crystal  case  method  remark  (0/-1) charge transition level above the VBM of amorphous Si<sub>4</sub>O<sub>5</sub>N<sub>2</sub> [eV]  energy from the 0/-1 transition level up to the amorphous Si<sub>4</sub>O<sub>5</sub>N<sub>2</sub> CBM [eV]
near-interface Sb_Si in the Si<sub>4</sub>O<sub>5</sub>N<sub>2</sub>/Si(001) system  site with 1 N and 3 O neighbors in amorphous Si<sub>4</sub>O<sub>5</sub>N<sub>2</sub>, 1.2 Å away from interface 2  HSE06  one site in one model; not converged with the cell's size; this method missed its lab check  3.28  2.72